Computed values

the gas-phase reaction ZrCp2Me2 + H2O → ZrCp2Me(OH) + CH4 | transition-state theory on r2SCAN-D4//PBE0-D3(BJ) (remark: not checked against measurements; the barrier from the reactants' complex may be much higher) | log10 of the rate per molecule in s⁻¹ under 100 Pa of the co-reactant (200 °C): 0.2 | log10 of the rate per molecule in s⁻¹ under 100 Pa of the co-reactant (300 °C): 0.4 | log10 of the rate per molecule in s⁻¹ under 100 Pa of the co-reactant (400 °C): 0.6
gas-phase reaction WCl5 + HF → WFCl4 + HCl | transition-state theory on ωB97M(2)//PBE0-D3(BJ) (remark: not checked against measurements; spin-orbit coupling is treated only roughly; the barrier from the reactants' complex may be much higher) | log10 of the rate per molecule in s⁻¹ under 100 Pa of the co-reactant (200 °C): 1.3 | log10 of the rate per molecule in s⁻¹ under 100 Pa of the co-reactant (300 °C): 1.6 | log10 of the rate per molecule in s⁻¹ under 100 Pa of the co-reactant (400 °C): 1.9
the gas-phase reaction W(OMe)6 + NH3 → W(NH2)(OMe)5 + MeOH | transition-state theory on ωB97M(2)//PBE0-D3(BJ) (remark: not checked against measurements; the barrier from the reactants' complex may be much higher) | log10 of the rate per molecule in s⁻¹ under 100 Pa of the co-reactant (200 °C): -8.6 | log10 of the rate per molecule in s⁻¹ under 100 Pa of the co-reactant (300 °C): -6.8 | log10 of the rate per molecule in s⁻¹ under 100 Pa of the co-reactant (400 °C): -5.6
gas-phase reaction WOBr4 + SiH4 → W(O)HBr3 + SiH3Br | transition-state theory on ωB97M-V//PBE0-D3(BJ) (remark: not checked against measurements) | log10 of the rate per molecule in s⁻¹ under 100 Pa of the co-reactant (200 °C): -5.4 | log10 of the rate per molecule in s⁻¹ under 100 Pa of the co-reactant (300 °C): -4.0 | log10 of the rate per molecule in s⁻¹ under 100 Pa of the co-reactant (400 °C): -3.0
gas-phase reaction SiMe3Cl + HF → SiMe2FCl + CH4 | transition-state theory on r2SCAN-D4//PBE0-D3(BJ) (remark: not checked against measurements; the barrier from the reactants' complex may be much higher) | log10 of the rate per molecule in s⁻¹ under 100 Pa of the co-reactant (200 °C): -10.4 | log10 of the rate per molecule in s⁻¹ under 100 Pa of the co-reactant (300 °C): -8.1 | log10 of the rate per molecule in s⁻¹ under 100 Pa of the co-reactant (400 °C): -6.5
gas-phase reaction SiPh(OMe)3 + H2O → Si(OH)(OMe)3 + C6H6 | transition-state theory on ωB97M(2)//PBE0-D3(BJ) (remark: not checked against measurements; the barrier from the reactants' complex may be much higher) | log10 of the rate per molecule in s⁻¹ under 100 Pa of the co-reactant (200 °C): -16.0 | log10 of the rate per molecule in s⁻¹ under 100 Pa of the co-reactant (300 °C): -12.9 | log10 of the rate per molecule in s⁻¹ under 100 Pa of the co-reactant (400 °C): -10.7
the gas-phase reaction InF3 + H2S → InF2(SH) + HF | transition-state theory on ωB97M-V//PBE0-D3(BJ) (remark: not checked against measurements; the saddle lies below the separated products; the reactants first form a complex; the barrier from the reactants' complex may be much higher; at the collision or kT/h limit) | log10 of the rate per molecule in s⁻¹ under 100 Pa of the co-reactant (400 °C): 6.8
gas-phase reaction SiH3Me + H2O → SiH3(OH) + CH4 | transition-state theory on PBE0-D3(BJ) (remark: not checked against measurements; the barrier from the reactants' complex may be much higher) | log10 of the rate per molecule in s⁻¹ under 100 Pa of the co-reactant (200 °C): -16.8 | log10 of the rate per molecule in s⁻¹ under 100 Pa of the co-reactant (300 °C): -13.3 | log10 of the rate per molecule in s⁻¹ under 100 Pa of the co-reactant (400 °C): -10.8
gas-phase reaction GeH4 + H2S → GeH3(SH) + H2 | transition-state theory on PBE0-D3(BJ) (remark: not checked against measurements; the barrier from the reactants' complex may be much higher) | log10 of the rate per molecule in s⁻¹ under 100 Pa of the co-reactant (200 °C): -18.4 | log10 of the rate per molecule in s⁻¹ under 100 Pa of the co-reactant (300 °C): -14.4 | log10 of the rate per molecule in s⁻¹ under 100 Pa of the co-reactant (400 °C): -11.6
the gas-phase reaction Zn(NMe2)2 + H2O → Zn(NMe2)(OH) + HNMe2 | transition-state theory on ωB97M(2)//PBE0-D3(BJ) (remark: not checked against measurements; the reactants first form a complex; the barrier from the reactants' complex may be much higher) | log10 of the rate per molecule in s⁻¹ under 100 Pa of the co-reactant (200 °C): 5.2 | log10 of the rate per molecule in s⁻¹ under 100 Pa of the co-reactant (300 °C): 4.8 | log10 of the rate per molecule in s⁻¹ under 100 Pa of the co-reactant (400 °C): 4.6
the gas-phase reaction Rh(MeCp)(C2H4)2 + H2 → RhH(C2H4)2 + MeCpH | transition-state theory on ωB97M(2)//PBE0-D3(BJ) (remark: not checked against measurements; the saddle lies below the separated products; far from the other functionals; oxidative addition wasn't searched) | log10 of the rate per molecule in s⁻¹ under 100 Pa of the co-reactant (200 °C): -16.3 | log10 of the rate per molecule in s⁻¹ under 100 Pa of the co-reactant (300 °C): -12.8 | log10 of the rate per molecule in s⁻¹ under 100 Pa of the co-reactant (400 °C): -10.3
gas-phase reaction HfI4 + NH3 → HfI3(NH2) + HI | transition-state theory on CCSD(T)//PBE0-D3(BJ) (remark: not checked against measurements; the barrier from the reactants' complex may be much higher) | log10 of the rate per molecule in s⁻¹ under 100 Pa of the co-reactant (200 °C): -5.0 | log10 of the rate per molecule in s⁻¹ under 100 Pa of the co-reactant (300 °C): -3.5 | log10 of the rate per molecule in s⁻¹ under 100 Pa of the co-reactant (400 °C): -2.4
gas-phase reaction Ru(EtCp)(dmpd) + HF → Ru(dmpd)F + EtCpH, dmpd: 2,4-dimethylpentadienyl | transition-state theory on r2SCAN-D4//PBE0-D3(BJ) (remark: not checked against measurements; the saddle lies below the separated products; the barrier from the reactants' complex may be much higher) | log10 of the rate per molecule in s⁻¹ under 100 Pa of the co-reactant (200 °C): -10.3 | log10 of the rate per molecule in s⁻¹ under 100 Pa of the co-reactant (300 °C): -6.8 | log10 of the rate per molecule in s⁻¹ under 100 Pa of the co-reactant (400 °C): -5.1
the gas-phase reaction Ge(OiPr)4 + H2O → Ge(OH)(OiPr)3 + iPrOH | transition-state theory on r2SCAN-D4//PBE0-D3(BJ) (remark: not checked against measurements; the barrier from the reactants' complex may be much higher) | log10 of the rate per molecule in s⁻¹ under 100 Pa of the co-reactant (200 °C): -3.1 | log10 of the rate per molecule in s⁻¹ under 100 Pa of the co-reactant (300 °C): -2.3 | log10 of the rate per molecule in s⁻¹ under 100 Pa of the co-reactant (400 °C): -1.7
gas-phase reaction Mo(NMe2)4 + H2O → Mo(NMe2)3(OH) + HNMe2 | transition-state theory on PBE0-D3(BJ) (remark: not checked against measurements; the barrier from the reactants' complex may be much higher) | log10 of the rate per molecule in s⁻¹ under 100 Pa of the co-reactant (200 °C): 0.9 | log10 of the rate per molecule in s⁻¹ under 100 Pa of the co-reactant (300 °C): 1.2 | log10 of the rate per molecule in s⁻¹ under 100 Pa of the co-reactant (400 °C): 1.4
gas-phase reaction SiMe3Cl + H2O → SiMe2Cl(OH) + CH4 | transition-state theory on ωB97M(2)//PBE0-D3(BJ) (remark: not checked against measurements; the barrier from the reactants' complex may be much higher) | log10 of the rate per molecule in s⁻¹ under 100 Pa of the co-reactant (200 °C): -18.6 | log10 of the rate per molecule in s⁻¹ under 100 Pa of the co-reactant (300 °C): -15.0 | log10 of the rate per molecule in s⁻¹ under 100 Pa of the co-reactant (400 °C): -12.4